Computed values

β-FeB (space group Pnma), (001) surface, 7.9 Å film
functional: BLYP
density of states within about 0.2 eV of the Fermi level: 0.687 states/eV per atom
spin polarisation near the Fermi level: -44.12 %
largest spin moment on one atom: 1.811 μB

intermetallic Nb6PtGa (space group #139)
functional: HSE12s
density of states within about 0.2 eV of the Fermi level: 0.708 states/eV per atom

intermetallic IrPdZnSn(100) surface (space group #119), 12.4-Å-thick slab
functional: r2SCAN+SOC
density of states within about 0.2 eV of the Fermi level: 0.372 states/eV per atom

alpha-yttrium dicarbide(001) surface, 6.1-Å-thick slab
functional: MS0
density of states within about 0.2 eV of the Fermi level: 0.283 states/eV per atom

intermetallic La3Pd2CuAl3(10-10) surface (space group #189), 6.3-Å-thick slab
functional: r2SCAN+SOC
density of states within about 0.2 eV of the Fermi level: 0.602 states/eV per atom

intermetallic Ti4RhPd (space group #123)
functional: PBEsol
density of states within about 0.2 eV of the Fermi level: 0.680 states/eV per atom
shear modulus (Hill average): 72.11 GPa
Young's modulus (Hill average): 188.8 GPa
elastic constant C11: 251.5 GPa
elastic constant C12: 122.1 GPa
elastic constant C13: 134.1 GPa

K2N2Cl (space group C2/m), (010) surface, 12.6 Å film
functional: LDA
density of states within about 0.2 eV of the Fermi level: 0.561 states/eV per atom

IrCoPtAl (space group P4mm), (110) surface, 5.9 Å film
functional: HISS
density of states within about 0.2 eV of the Fermi level: 0.291 states/eV per atom
spin polarisation near the Fermi level: -8.54 %
largest spin moment on one atom: 2.586 μB

Sc2Au3Ag (space group P4mm), (110) surface, 12.4 Å film
functional: r2SCAN+SOC
density of states within about 0.2 eV of the Fermi level: 0.529 states/eV per atom

intermetallic YIr4Ga6, (001)-oriented film, thickness ≈ 9 Å, indices referred to the ordered cell, Cd substituted for the outermost Ga
functional: vdW-DF2
density of states within about 0.2 eV of the Fermi level: 0.627 states/eV per atom

indium tin antimonide (InSnSb) (space group #156)
functional: PBEsol
density of states within about 0.2 eV of the Fermi level: 0.402 states/eV per atom
mean Fermi velocity: 8.729 10⁵ m/s

Ag3Cu (space group P4/mmm), (110) surface, 6.0 Å film
functional: PBEsol
remark: doubtful
density of states within about 0.2 eV of the Fermi level: 0.393 states/eV per atom

intermetallic Pd5Ag2(001) surface (space group #15), 3.6-Å-thick slab
functional: PBEsol
density of states within about 0.2 eV of the Fermi level: 1.535 states/eV per atom

Rh3GeBi2 (space group Cmc21), (100) surface, 5.8 Å film
functional: r2SCAN+SOC
density of states within about 0.2 eV of the Fermi level: 0.686 states/eV per atom

LaYBC2 (space group I4mm), (100) surface, 7.5 Å film
functional: BEEF-vdW
density of states within about 0.2 eV of the Fermi level: 0.496 states/eV per atom

ytterbium chromium silicide (YbCr2Si2) (space group #139)
functional: LDA
remark: 4f moments left out
density of states within about 0.2 eV of the Fermi level: 1.039 states/eV per atom
spin polarisation near the Fermi level: 10.92 %
largest spin moment on one atom: 0.089 μB

scandium nickel gallium germanide (Sc3NiGa3Ge2) (space group #189), (10-10) surface plane, 11.4-Å-thick slab
functional: r²SCAN
density of states within about 0.2 eV of the Fermi level: 0.276 states/eV per atom

intermetallic Mn3Ga, (10-10)-oriented film, around 9 angstroms thick, outermost gallium swapped out for aluminum
functional: HSE06
remark: doubtful: the result may owe much to the strain of another method's geometry
density of states within about 0.2 eV of the Fermi level: 0.426 states/eV per atom
spin polarisation near the Fermi level: -43.21 %

calcium silver germanide (CaAgGe2) (space group #11), (010) surface plane, 4.2-Å-thick slab
functional: HSE06
density of states within about 0.2 eV of the Fermi level: 0.548 states/eV per atom

intermetallic AuAg4(110) surface (space group #87), 9.1-Å-thick slab
functional: rMGGAC
density of states within about 0.2 eV of the Fermi level: 0.308 states/eV per atom

intermetallic Mg2Au3Ag4(001) surface (space group #12), 8.1-Å-thick slab
functional: r2SCAN+SOC
density of states within about 0.2 eV of the Fermi level: 0.322 states/eV per atom

yttrium silver silicide (YAgSi) (space group #62), (001) surface plane, 11.9-Å-thick slab
functional: HSE06
density of states within about 0.2 eV of the Fermi level: 0.243 states/eV per atom

Ta3Nb4Mn (space group P4/mmm), (110) surface, 11.3 Å film
functional: r2SCAN+rVV10
density of states within about 0.2 eV of the Fermi level: 1.100 states/eV per atom

intermetallic Rh5CoAl4(110) surface (space group #123), 8.3-Å-thick slab
functional: vdW-DF
density of states within about 0.2 eV of the Fermi level: 0.684 states/eV per atom
spin polarisation near the Fermi level: -30.34 %
largest spin moment on one atom: 2.018 μB

intermetallic NiPtBi2(10-10) surface (space group #164), 11.1-Å-thick slab
functional: r²SCAN
density of states within about 0.2 eV of the Fermi level: 0.545 states/eV per atom

intermetallic Ti4Ru5Sn (space group #123)
functional: r2SCAN+D3(BJ)-ATM
density of states within about 0.2 eV of the Fermi level: 0.182 states/eV per atom

intermetallic In2Sn(001) surface (space group #12), 13.0-Å-thick slab
functional: BEEF-vdW
density of states within about 0.2 eV of the Fermi level: 0.419 states/eV per atom

V4Mo, (0001) film, about 9 Å thick ({111} on the underlying cubic axes)
functional: HSEsol
density of states within about 0.2 eV of the Fermi level: 0.802 states/eV per atom

LaSc2Al3, (110) film, about 12 Å thick (on the ordered crystal's own axes), with In for the outermost Al
functional: r²SCAN
density of states within about 0.2 eV of the Fermi level: 0.684 states/eV per atom

praseodymium iron silicide (PrFe2Si2) (space group #139), (101) surface plane, 7.3-Å-thick slab
functional: MS0
density of states within about 0.2 eV of the Fermi level: 0.752 states/eV per atom
spin polarisation near the Fermi level: 65.68 %
largest spin moment on one atom: 2.064 μB

intermetallic ScPt4Al3(11-20) surface (space group #166), 10.7-Å-thick slab
functional: r2SCAN+rVV10+SOC
density of states within about 0.2 eV of the Fermi level: 0.360 states/eV per atom

intermetallic Ni2CuIn (space group #119)
functional: PBEsol
density of states within about 0.2 eV of the Fermi level: 0.577 states/eV per atom
mean Fermi velocity: 4.906 10⁵ m/s
shear modulus (Hill average): 50.94 GPa
Young's modulus (Hill average): 138.5 GPa
elastic constant C11: 201.1 GPa
elastic constant C12: 144.2 GPa